rVV10 run on Pt2VSe5Te (P3m1, #156) finished: density of states N(E) averaged over approximately EF ± 0.2 eV = 0.402 states/eV per atom, degree of spin polarisation around EF = 66.16 %, highest spin magnetic moment among all atomic sites = 1.489 μB
HSE06 hybrid DFT run on BiSc5Te4 (Immm, #71) finished: density of states N(E) averaged over approximately EF ± 0.2 eV = 0.522 states/eV per atom
GAM run on ZnCuAu2 (P4/mmm, #123) finished: density of states N(E) averaged over approximately EF ± 0.2 eV = 0.280 states/eV per atom
DFT (PBEsol) run on Sc3FeSn (Pm-3m) finished: density of states N(E) averaged over approximately EF ± 0.2 eV = 0.722 states/eV per atom
MN15-L run on Ge3TeSSe4 (P3m1, #156), keeping the Pt3TeSSe4 lattice finished: density of states N(E) averaged over approximately EF ± 0.2 eV = 0.279 states/eV per atom
DFT-LDA run on BaIrIn2 (Cmcm), at 1 GPa finished: density of states N(E) averaged over approximately EF ± 0.2 eV = 0.429 states/eV per atom
r²SCAN-L run on FeSi2 (Fm-3m) finished: density of states N(E) averaged over approximately EF ± 0.2 eV = 0.886 states/eV per atom, average vF = 4.049 10⁵ m/s
r²SCAN+SOC run on Cu3CoMg4 (P4/mmm, #123) finished: density of states N(E) averaged over approximately EF ± 0.2 eV = 0.339 states/eV per atom, highest spin magnetic moment among all atomic sites = 1.554 μB, highest atom-resolved orbital moment mL in absolute value = 0.069 μB
r²SCAN+rVV10 run on W4CrSc (Cm, #8), external pressure of 1.5 GPa finished: density of states N(E) averaged over approximately EF ± 0.2 eV = 0.673 states/eV per atom
HSE06 hybrid DFT run on HfTi2Cr2N5 (R3m), +2.4% biaxial strain in the (0001) plane, other dimensions held finished: density of states N(E) averaged over approximately EF ± 0.2 eV = 0.166 states/eV per atom, degree of spin polarisation around EF = -15.56 %, highest spin magnetic moment among all atomic sites = 2.639 μB, strain-induced change in total energy = 22.98 meV/atom, mean in-plane stress σ∥ (positive = tensile) = 14.93 GPa
DFT (PBEsol) run on W2MoGa2 (P4/mbm), on the lattice of Ta2MoGa2 finished: density of states N(E) averaged over approximately EF ± 0.2 eV = 0.721 states/eV per atom
DFT (PBEsol) run on W2NbB6 (R-3m, #166) finished: density of states N(E) averaged over approximately EF ± 0.2 eV = 0.322 states/eV per atom
DFT (PBEsol) run on Ga4Ag2YCa (Amm2, #38), -4.5% [100] uniaxial strain finished: density of states N(E) averaged over approximately EF ± 0.2 eV = 0.293 states/eV per atom, strain-induced change in total energy = 13.34 meV/atom, σ (uniaxial, tension positive) = -4.927 GPa
DFT (PBEsol) run on Cu5FeV2 (P-4m2, #115) finished: density of states N(E) averaged over approximately EF ± 0.2 eV = 0.807 states/eV per atom, degree of spin polarisation around EF = 5.71 %, highest spin magnetic moment among all atomic sites = 1.522 μB
r2SCAN meta-GGA run on V4Pd (Fmmm), at 4 GPa finished: density of states N(E) averaged over approximately EF ± 0.2 eV = 1.161 states/eV per atom
BEEF-vdW run on Nb9Mo (P4/mmm, #123) finished: density of states N(E) averaged over approximately EF ± 0.2 eV = 1.397 states/eV per atom